Simulation summary

* (0001)-oriented α-Al2O3 with its surface hydroxylated to 15.3 bridging OH per nm², C atom (in a molecule with no bond to the surface; bonded to 3 C) of intact adsorbed benzaldehyde, adsorbed at an areal density of 0.73/nm²: r2SCAN+rVV10 shortest C–C bond 1.40 Å, longest C-C bond distance 1.47 Å, height relative to the topmost heavy atom of the surface before adsorption 2.9 Å
* bare, distorted (100) surface of cubic TaN, C atom (bonded to 3 C) of intact adsorbed Ru(EtCp)2, adsorbed at an areal density of 0.65/nm²: r2SCAN+rVV10 (remark: the thin slab distorts; the surface is metastable, as it has a lower form; a lower magnetic state wasn't used; partly dissociated, with a bond stretched by over 18%; a bond of the surface opens) shortest C–C bond 1.39 Å, longest C-C bond distance 1.49 Å, height relative to the topmost heavy atom of the surface before adsorption 2.5 Å